Simulation summary

crystal; symmetry; method; magnitude of the Ca quadrupole coupling constant [MHz]; highest zero-field quadrupole resonance frequency of the Ca nuclei [MHz]
Sr2CaAu6; P6/mmm; r²SCAN; 0.288; 0.062